First-principles data

hydroxylated monoclinic HfO2(-111) surface with 2.3 terminal and 2.3 bridging OH groups per nm², reaction C3H9OSi* + H* → C3H10OSi at a full inhibitor layer of (dimethylamino)trimethylsilane (bound by SiMe3(NMe2) + H* → SiC3H9* + C2H7N; 3.1 per nm²), lateral cell area: 1.31 nm² by HSE06-D3(BJ)//r²SCAN+rVV10 (remark: r2SCAN+rVV10 missed its lab check on layers' densities and losses) => ΔE_rxn (adsorbed products) 0.71 eV, reaction energy ΔE, products fully separated 2.09 eV, product desorption energy 1.38 eV